First-principles data

NaCaYF6 (No. 143), F(i)⁰, simulation box of 27 atoms by MS1 => total spin moment ms of the cell 1 Bohr magnetons, max. atomic spin moment ms 0.627 Bohr magnetons